LDA run on NaZrS2 (space group R-3m, rhombohedral) finished: theoretical band gap = 0.00 eV
vdW-DF run on CoN (space group F-43m), at 3 GPa finished: theoretical band gap = 0.00 eV